DFT results

β-Si3N4(0001) with 6.0 OH and 6.0 NH per nm², N atom (in C10H31N5Ta, which has no bond to the surface; bonded to H, 2 C and Ta; donating an H bond to O) of reacted Ta(NMe2)5 (turned into C10H31N5Ta (with H from the slab, with no bond to the surface)), coverage 0.67 per nm² by HSE06 ΔSCF on r2SCAN+rVV10 geometries (remark: its lab check passed, but had no case like this; the surface is metastable, as it has a lower form; other products may be lower) => N 1s BE (vs. E_vac of the adsorbate-free surface, one-point calibration to experiment) 405.26 eV, N 1s core-level shift with respect to the substrate line 2.36 eV
hydroxylated (-111) surface of monoclinic HfO2 with 2.3 terminal and 2.3 bridging OH groups per nm², N atom (bonded to 2 C and Hf; one of 4 alike) of intact adsorbed Hf(NEt2)4, coverage 0.57 × 10¹⁴ cm⁻² by HSE06 ΔSCF on r2SCAN+rVV10 geometries (remark: its lab check passed, but had no case like this; at best metastable, as a reacted form is lower) => N 1s BE (vs. E_vac of the adsorbate-free surface, one-point calibration to experiment) 401.97 eV